DFT results

shorted metal-ferroelectric-metal structure of Pca2_1 ZrO2(111) with Ru(0001) as top and bottom electrodes, 6 cation planes thick, hcp Ru strained to fit the film, abrupt single-domain model, polarization counted from cubic fluorite, with 1/2 O added and 1/2 H added for each outermost cation at its top interface, at the bottom electrode
functional: r2SCAN+rVV10
remark: this method missed its lab check; includes any change in the interface's bonding
switching-induced shift of the electron injection barrier (P away from minus toward the electrode): -0.20 eV
effective screening length λ_eff: -0.024 Å

a shorted capacitor of wurtzite Ga0.67Sc0.33N (0001) between B-ended TiB2(0001) electrodes, 8 cation planes thick, ordered alloy with zigzag chains of the rarer cation, AlB2-type TiB2 strained to fit the film, single domain
functional: PBEsol on r2SCAN+rVV10 geometries
remark: the same calculation in r2SCAN+rVV10 missed its lab check; the electrode is strained by up to 5.3%; an electrode reconstructed; an interface reacted; includes any change in the interface's bonding
switching-induced shift of the electron injection barrier (P away from minus toward the electrode): -0.86 eV

short-circuited RuAl(001)/wz-Ga0.67Sc0.33N(0001)/RuAl(001) heterostructure with each electrode terminated by its Al plane, 8-cation-plane alloy film, zigzag-chain minority-cation order, CsCl-type RuAl strained to match, abrupt contacts, single-domain state
functional: r2SCAN+rVV10
remark: this method missed its lab check; includes any change in the interface's bonding
switching-induced shift of the electron injection barrier (P away from minus toward the electrode): 0.21 eV
effective screening length λ_eff: 0.008 Å

shorted MFM stack of TiN(110)/o-Hf0.5Zr0.5O2(001) (Pca21)/TiN(110), single-domain ordered-alloy slab with 8 cation planes, rock-salt-structured TiN strained to match it, abrupt contacts, P = 0 for cubic fluorite
functional: LDA on r2SCAN+rVV10 geometries
remark: the same calculation in r2SCAN+rVV10 missed its lab check; includes any change in the interface's bonding
switching-induced shift of the electron injection barrier (P away from minus toward the electrode): 1.34 eV

shorted metal-ferroelectric-metal structure of Pca2_1 ZrO2(001) with Nb(110) as top and bottom electrodes, 8-cation-layer film, bcc-Nb strained to the film lattice, abrupt monodomain model, polarization referenced to the cubic fluorite phase
functional: r2SCAN+rVV10
remark: this method missed its lab check; includes any change in the interface's bonding
switching-induced shift of the electron injection barrier (P away from minus toward the electrode): 0.23 eV
effective screening length λ_eff: 0.020 Å

wurtzite AlN(0001) sandwiched between short-circuited Ru(0001) electrodes, 8 cation planes thick, hcp Ru strained to fit the film, abrupt single-domain model, with 2/3 N added for each outermost cation at its top interface, at the bottom electrode
functional: r2SCAN+rVV10
remark: this method missed its lab check; includes any change in the interface's bonding
switching-induced shift of the electron injection barrier (P away from minus toward the electrode): -0.03 eV
effective screening length λ_eff: -0.001 Å

a shorted capacitor of polar (Pca21) Hf0.5Zr0.5O2 (001) between Ta-ended TaN(111) electrodes, 8 cation planes thick, ordered alloy, rock-salt TaN strained to fit the film, abrupt single-domain model, polarization counted from cubic fluorite, with 1/2 F added for each outermost cation at its top interface, at the bottom electrode
functional: spin-polarized r2SCAN+rVV10 on geometries relaxed without spin
remark: the same calculation in r2SCAN+rVV10 missed its lab check; an electrode reconstructed; includes any change in the interface's bonding
switching-induced shift of the electron injection barrier (P away from minus toward the electrode): -0.80 eV

wurtzite Al0.67Sc0.33N(0001) sandwiched between short-circuited Ru(0001) electrodes, 8 cation planes thick, ordered alloy with zigzag chains of the rarer cation, hcp Ru strained to fit the film, abrupt single-domain model, with 2/3 N added for each outermost cation at its top interface, at the bottom electrode
functional: LDA on r2SCAN+rVV10 geometries
remark: the same calculation in r2SCAN+rVV10 missed its lab check; includes any change in the interface's bonding
switching-induced shift of the electron injection barrier (P away from minus toward the electrode): -0.17 eV

short-circuited CoSi2(111)/wz-Al0.86B0.14N(0001)/CoSi2(111) heterostructure with each electrode terminated by its Si plane, 8 cation planes thick, ordered alloy (minority cations in zigzag chains), epitaxially strained fluorite-structure CoSi2, ideally abrupt interfaces, single polar domain
functional: PBEsol on r2SCAN+rVV10 geometries
remark: the same calculation in r2SCAN+rVV10 missed its lab check; the electrode is strained by up to 7.1%; an electrode reconstructed; includes any change in the interface's bonding
switching-induced shift of the electron injection barrier (P away from minus toward the electrode): -0.24 eV

short-circuited TaC(111)/wz-Al0.75Y0.25N(0001)/TaC(111) heterostructure with each electrode terminated by its Ta plane, monodomain ordered-alloy ferroelectric (zigzag minority-cation chains) 8 cation layers thick, B1 TaC constrained to its in-plane lattice, abrupt interfaces
functional: PBEsol with a finer k-mesh on r2SCAN+rVV10 geometries
remark: the same calculation in r2SCAN+rVV10 missed its lab check; the electrode is strained by up to 6.2%; includes any change in the interface's bonding
switching-induced shift of the electron injection barrier (P away from minus toward the electrode): -0.25 eV

short-circuited VN(111)/ZrO2(001)/VN(111) capacitor with a polar Pca2_1 film and N-terminated electrodes, 8 cation monolayers, rocksalt VN epitaxially strained to the ferroelectric, atomically sharp interfaces, monodomain, P referenced to the Fm-3m fluorite phase
functional: spin-polarized r2SCAN+rVV10 on geometries relaxed without spin
remark: the same calculation in r2SCAN+rVV10 missed its lab check; the electrode is strained by up to 5.0%; an electrode reconstructed; includes any change in the interface's bonding
switching-induced shift of the electron injection barrier (P away from minus toward the electrode): -0.89 eV

short-circuited TiN(111)/ZrO2(001)/TiN(111) capacitor with a polar Pca2_1 film and Ti-terminated electrodes, 8 cation planes thick, rock-salt TiN strained to fit the film, abrupt single-domain model, polarization counted from cubic fluorite, with 1/2 O added for each outermost cation at its top interface, at the bottom electrode
functional: spin-polarized r2SCAN+rVV10 on geometries relaxed without spin
remark: the same calculation in r2SCAN+rVV10 missed its lab check; a band edge is near the Fermi level in r2SCAN+rVV10, so carriers may spill into the film; electrons in the film probably pin an interface's barrier; includes any change in the interface's bonding
switching-induced shift of the electron injection barrier (P away from minus toward the electrode): 0.63 eV

shorted metal-ferroelectric-metal structure of Pca2_1 ZrO2(001) with Zr(0001) as top and bottom electrodes, single-domain film of 8 cation planes, atomically sharp contacts to hcp zirconium strained to match it, polarization with respect to the cubic fluorite phase
functional: r2SCAN+rVV10
remark: this method missed its lab check; the electrode is strained by up to 6.2%; an electrode reconstructed; includes any change in the interface's bonding
switching-induced shift of the electron injection barrier (P away from minus toward the electrode): 0.16 eV
effective screening length λ_eff: 0.013 Å

shorted MIM capacitor with a wurtzite ZnO(0001) dielectric and Ag(111) electrodes, ferroelectric: 8 cation layers, single domain, electrodes: FCC Ag strained to the ferroelectric, interfaces: abrupt
functional: r2SCAN+rVV10
remark: this method missed its lab check; sensitive to the k-mesh; a band edge is near the Fermi level in r2SCAN+rVV10, so carriers may spill into the film; includes any change in the interface's bonding
switching-induced shift of the electron injection barrier (P away from minus toward the electrode): 0.35 eV
effective screening length λ_eff: 0.018 Å

a shorted capacitor of polar (Pca21) Hf0.5Zr0.5O2 (111) between Ru(0001) electrodes, 6 cation planes thick, ordered alloy, hcp Ru strained to fit the film, abrupt single-domain model, polarization counted from cubic fluorite, with Ta in place of the metal of the electrode's first plane at its top interface, at the top electrode
functional: LDA on r2SCAN+rVV10 geometries
remark: the same calculation in r2SCAN+rVV10 missed its lab check; an electrode reconstructed; includes any change in the interface's bonding
switching-induced shift of the electron injection barrier (P away from minus toward the electrode): 0.03 eV

(0001)-oriented wurtzite Ga0.67Sc0.33N between short-circuited (110)-oriented CoAl electrodes, 8-cation-plane alloy film, zigzag-chain minority-cation order, CsCl-type CoAl strained to match, abrupt contacts, single-domain state
functional: PBEsol with a finer k-mesh on r2SCAN+rVV10 geometries
remark: the same calculation in r2SCAN+rVV10 missed its lab check; the electrode is strained by up to 6.6%; includes any change in the interface's bonding
switching-induced shift of the electron injection barrier (P away from minus toward the electrode): -0.65 eV

short-circuited ZrN(111)/wz-ZnO(0001)/ZrN(111) heterostructure with each electrode terminated by its Zr plane, single-domain model, film thickness of 8 cation planes, ZrN (rock salt) epitaxially strained to the film
functional: LDA on r2SCAN+rVV10 geometries
remark: the same calculation in r2SCAN+rVV10 missed its lab check; an interface reacted; sensitive to the k-mesh; a band edge is near the Fermi level in r2SCAN+rVV10, so carriers may spill into the film; includes any change in the interface's bonding
switching-induced shift of the electron injection barrier (P away from minus toward the electrode): 0.01 eV

a shorted capacitor of polar (Pca21) Hf0.5Zr0.5O2 (111) between Rh(111) electrodes, 6 cation planes thick, ordered alloy, fcc Rh strained to fit the film, abrupt single-domain model, polarization counted from cubic fluorite, with 1/2 O removed and 1/2 N added for each outermost cation at its top interface, at the bottom electrode
functional: TASK on r2SCAN+rVV10 geometries
remark: the same calculation in r2SCAN+rVV10 missed its lab check; includes any change in the interface's bonding
switching-induced shift of the electron injection barrier (P away from minus toward the electrode): -0.20 eV

shorted MIM capacitor with a wurtzite Al0.67Sc0.33N(0001) dielectric and W(110) electrodes, 8 cation planes thick, ordered alloy with zigzag chains of the rarer cation, bcc W strained to fit the film, abrupt single-domain model, with 1/3 N added for each outermost cation at its top interface, at the top electrode
functional: r2SCAN+rVV10
remark: this method missed its lab check; includes any change in the interface's bonding
switching-induced shift of the electron injection barrier (P away from minus toward the electrode): -0.37 eV
effective screening length λ_eff: -0.015 Å

a shorted capacitor of wurtzite Al0.86Sc0.14N (0001) between N-ended NbN(111) electrodes, 8 cation planes thick, ordered alloy with zigzag chains of the rarer cation, rock-salt NbN strained to fit the film, single domain
functional: RPBE on r2SCAN+rVV10 geometries
remark: the same calculation in r2SCAN+rVV10 missed its lab check; an electrode reconstructed; an interface reacted; includes any change in the interface's bonding
switching-induced shift of the electron injection barrier (P away from minus toward the electrode): 0.56 eV

wurtzite Ga0.67Sc0.33N(0001) sandwiched between short-circuited Re(0001) electrodes, 8 cation planes across the film, ordered cation sublattice with zigzag chains of the minority species, film's in-plane lattice imposed on hcp Re, no domain walls
functional: LDA on r2SCAN+rVV10 geometries
remark: the same calculation in r2SCAN+rVV10 missed its lab check; an interface reacted; includes any change in the interface's bonding
switching-induced shift of the electron injection barrier (P away from minus toward the electrode): -0.11 eV

shorted metal-ferroelectric-metal structure of Pca2_1 HfO2(001) with W(110) as top and bottom electrodes, 10-cation-layer film, bcc-W strained to the film lattice, abrupt monodomain model, polarization referenced to the cubic fluorite phase
functional: RPBE on r2SCAN+rVV10 geometries
remark: the same calculation in r2SCAN+rVV10 missed its lab check; includes any change in the interface's bonding
switching-induced shift of the electron injection barrier (P away from minus toward the electrode): -0.45 eV

a shorted capacitor of wurtzite Al0.67Sc0.33N (0001) between Ti-ended TiN(111) electrodes, 8 cation planes thick, ordered alloy with zigzag chains of the rarer cation, rock-salt TiN strained to fit the film, single domain, with Al in place of the metal of the electrode's first plane at its top interface, at the top electrode
functional: PBEsol on r2SCAN+rVV10 geometries
remark: the same calculation in r2SCAN+rVV10 missed its lab check; the electrode is strained by up to 5.6%; an interface reacted; includes any change in the interface's bonding
switching-induced shift of the electron injection barrier (P away from minus toward the electrode): -0.96 eV

shorted MIM capacitor with a wurtzite Al0.67Sc0.33N(0001) dielectric and Mo(110) electrodes, 8 cation planes thick, ordered alloy with zigzag chains of the rarer cation, bcc Mo strained to fit the film, abrupt single-domain model, with 1/3 N added for each outermost cation at its top interface, at the bottom electrode
functional: PBEsol with a finer k-mesh on r2SCAN+rVV10 geometries
remark: the same calculation in r2SCAN+rVV10 missed its lab check; an electrode reconstructed; includes any change in the interface's bonding
switching-induced shift of the electron injection barrier (P away from minus toward the electrode): -0.34 eV